With r2SCAN, we obtain for the (30-31) surface of YNi5 [P6/mmm] a surface energy of 2.1 J/m2.
With r2SCAN, we obtain for the (120) face of ZrZnN2 [Pna21] a surface energy of 1.6 J/m2.
With r2SCAN, we obtain for the (11-20) face of Rh5Y [P6/mmm] a surface energy of 2.0 J/m2.
Calculations on the (210) face of ScAsTe [Pnma] with r2SCAN yield a surface energy of 0.7 J/m2.
Calculations on the (211) face of chalcopyrite CdGeP2 [I-42d] with r2SCAN yield a surface energy of 0.8 J/m2.
With r2SCAN, we obtain for the (310) face of Ga3CuHf2 [Cm] a surface energy of 1.7 J/m2.
With r2SCAN, we obtain for the (11-20) face of Cd3Te2S [P3m1] a surface energy of 0.2 J/m2.
With r2SCAN, we obtain for the (100) face of Sr(IO3)2·H2O [P21/c] a surface energy of 0.3 J/m2.